1. GeS₂ in the amorphous state, one HF molecule, at the migration bottleneck of one glass model, centred 2.71 Å from the nearest atom before gas insertion, tightest contact 2.42 Å from guest H to host S: rev-vdW-DF2 on r2SCAN+rVV10 geometries (remark: not checked against measurements; a learned potential made the glass) gas permeation barrier, taken as the maximum insertion energy along the easiest path through the glass with respect to the free gas -0.07 eV, diffusion energy barrier ΔE_diff (top of the easiest pathway through the glass, with the lowest-energy site as zero) 0.35 eV